1. Co4PtNi (P6/mmm), at 12 GPa: DFT-LDA calculated band gap 0.0 eV
2. Ti4GePN2 (No. 187): HSE calculated band gap 0.0 eV
3. L12 PtPd3 (No. 221): DFT-LDA formation energy 0.0 eV per atom
4. Lu2HfZrN2O4 (No. 5): GGA-PBEsol formation energy -2.8 eV per atom
5. ScAsO3 (No. 160): r²SCAN volume 15 Å³ per atom
6. perovskite KMgF3: GGA-PBEsol calculated band gap 7.1 eV
7. Sr2LuWO6 (No. 12), strained +6.75% in shear between [100] and [010]: r²SCAN mean distance to the nearest neighbour 2.102 Å, shortest distance from Lu to its first shell of neighbours 2.164 Å, longest distance from Lu to its first shell of neighbours 2.205 Å
8. SnMn2S6 (No. 164): r²SCAN net magnetic moment 0.7 μB per atom